| Compound | Symmetry | System | Functional | Remark | Result |
|---|---|---|---|---|---|
| Co4ZnGe3 | R3 | - | MACE-MPA-0 (machine-learned potential) | - | min. optical phonon freq. at Γ (imag. as negative) 114.7 cm^-1 |
| Cu3SnO | P-4m2 | - | GGA-PBE | - | volume 15.1 Å³/atom |
| ferrous bromide | - | two-dimensional (2D) nanosheet, in-plane strain: +4%, biaxial | HSE | doubtful: this k-mesh is coarse for a metal | E_vac − E_F 5.45 eV |
| Ga4N | P-43m | - | DFT-LDA | - | ΔH_f 0.14 eV atom⁻¹ |